Calculated properties

Calculations on CsBiS<sub>2</sub> [R3m, #160] with DFT (r2SCAN) yield a mean high-frequency relative permittivity of 6.942 and a mean long-wavelength refractive index of 2.635.